Sc4MgZnAl2 (R-3m)
functional: r²SCAN
average volume per atom: 19.9 Å3/atom

trigonal RhAsCl2 (#156)
functional: r2SCAN+rVV10
average volume per atom: 21.4 Å3/atom

hexagonal RbBrF2 (#194)
functional: r²SCAN
average volume per atom: 27.0 Å3/atom

Y12Ni6P (Im-3)
functional: r²SCAN
average volume per atom: 23.6 Å3/atom

tetragonal RbBaCu2F8 (#82)
functional: r²SCAN
average volume per atom: 15.2 Å3/atom

Ag2GaAl3 (P21/m)
functional: r²SCAN
average volume per atom: 18.0 Å3/atom

monoclinic Na2CuBr4 (#12)
functional: r2SCAN+U+rVV10
average volume per atom: 27.1 Å3/atom

monoclinic Tl2Sn3Cl8 (#12)
functional: r2SCAN+rVV10
average volume per atom: 31.4 Å3/atom

tetragonal Ni2AuAl2 (#127)
functional: r²SCAN
average volume per atom: 13.1 Å3/atom

trigonal Sc3GeS2 (#164)
functional: r²SCAN
average volume per atom: 18.9 Å3/atom

C15H10CsNO4 (P21)
functional: r2SCAN+rVV10
average volume per atom: 10.1 Å3/atom

monoclinic Pt4Ag5 (#8)
functional: r²SCAN
average volume per atom: 16.2 Å3/atom

LiFeHP2O7 (P-1)
functional: r2SCAN+U
average volume per atom: 10.5 Å3/atom

rhombohedral Sn2BiAs (#166)
functional: r2SCAN+rVV10
average volume per atom: 27.1 Å3/atom

Ba3PtAg (Cmmm)
functional: r²SCAN
average volume per atom: 40.7 Å3/atom

rhombohedral ScCu4ZnAl2 (#166)
functional: r²SCAN
average volume per atom: 14.0 Å3/atom